Calculated properties

At the WC level, CdHgZn2S3Se (space group Cm, #8) (remark: doubtful: it includes the strain energy of another functional's geometry) shows an energy of mixing from Hg2Zn2S3Se and Cd2Zn2S3Se in the Cm structure of -1.272 meV/atom.